Simulation summary

According to r2SCAN+rVV10, the etch step (*Si)(*SiF)SiF2 + HCl(g) → (*Si)SiClF2 + *SiHF (HCl breaking the Si-Si chain bond; once the site has reacted with 1 F2) on Si(110):F (1 F per top Si) (1.25 nm² surface cell) has a length of the new Si-Cl bond in the product of 2.02 Å and a length of the new Si-H bond in the product of 1.48 Å.